Compound & Symmetry & Functional & Shear elastic modulus [GPa] & Young's modulus [GPa] & Negative ratio of transverse to axial strain & Mass density [g/cc] & Bulk modulus under hydrostatic loading [GPa] & Universal anisotropy index (5G_V/G_R + K_V/K_R − 6) & experiment \\
\hline
La4SnAs2S & P2/m & r2SCAN+rVV10 & 37.5 & 94.6 & 0.26 & 5.94 & 66.0 & 1.2 & - \\
Al1 Pd6 Ti1 & P4/mmm, No. 123 & DFT-r2SCAN & 73.1 & 194 & 0.33 & 10.1 & 189 & 1.2 & - \\
HfNi9Si2 & P4/mmm & DFT-r2SCAN & 102 & 264 & 0.30 & 9.49 & 223 & 0.59 & - \\
Nb2Sn & I4/mmm & DFT-r2SCAN & 84.6 & 216 & 0.28 & 8.81 & 162 & 0.17 & - \\
K3 O4 Sb1 & P2/c, No. 13 & DFT-r2SCAN & 21.4 & 57.0 & 0.33 & 3.88 & 55.2 & 9.8 & - \\
Mn1 Zn3 Zr4 & P4/mmm, No. 123 & DFT-r2SCAN & 41.1 & 109 & 0.32 & 6.91 & 101 & 2.3 & - \\
As1 Ga1 Sr1 & Pnma, No. 62 & r2SCAN+rVV10 & 29.4 & 73.0 & 0.24 & 5.02 & 46.9 & 0.19 & - \\
Rb2Si4O9 & P63/m & DFT-r2SCAN & 71.3 & 173 & 0.21 & 3.77 & 98.1 & 0.26 & Rb2Si4O9 (amorphous): shear modulus = 18.2 GPa, density = 2.862 g/cm³ \\
Ni1 O4 V1 & C2/m, No. 12 & r2SCAN+U & 55.9 & 147 & 0.31 & 4.32 & 118 & 0.89 & - \\
As1 Fe1 O6 V1 & P42nm, No. 102 & r2SCAN+U & 126 & 322 & 0.28 & 5.26 & 237 & 0.91 & - \\
Pd16 Se7 & I-43m, No. 217 & DFT-r2SCAN & 28.2 & 78.7 & 0.40 & 9.45 & 127 & 0.04 & - \\
Al1 Fe1 Ru1 V1 & F-43m, No. 216 & DFT-r2SCAN & 144 & 362 & 0.25 & 7.89 & 245 & 0.01 & - \\
Ti4 V1 Zn5 & Pmmm, No. 47 & DFT-r2SCAN & 67.4 & 169 & 0.26 & 6.28 & 115 & 1.3 & - \\
Cu1 Ni2 Zn1 & P4/mmm, No. 123 & DFT-r2SCAN & 64.3 & 173 & 0.34 & 9.12 & 182 & 3.2 & - \\
Al2 Mg1 Y1 & P4/mmm, No. 123 & DFT-r2SCAN & 59.5 & 138 & 0.16 & 3.33 & 66.9 & 0.14 & - \\
Al2 B6 Sc1 & P6/mmm, No. 191 & DFT-r2SCAN & 149 & 358 & 0.20 & 3.38 & 192 & 1.3 & - \\